Formula  Symmetry  lab value  Functional  Heat of formation [eV/atom]
C11b WSi2  -  formation enthalpy = -93.5 kJ/mol (298 K)  r2SCAN+rVV10  -0.3
AgMg  I41/amd  AgMg (Pm-3m): formation enthalpy = -37 kJ/mol  DFT-r2SCAN  -0.2
K2BH4  P3m1  -  r2SCAN+rVV10  -0.4
AuBiBr6  P-1  -  r2SCAN+rVV10  -0.4